Calculated properties

Cl6GeMnTl2 [R-3, #148] | HISS (remark: not the ground state; doubtful) | average electron effective mass 0.59 m_0
HfTiSnS6 [R3] | MS1 | average electron effective mass 0.86 m_0
KGaS2 (potassium gallium sulfide) [Pna21, #33] | GGA-PBEsol | average electron effective mass 0.37 m_0
Rb2CdF2Cl2 [I4/mmm] | LDA | average electron effective mass 0.46 m_0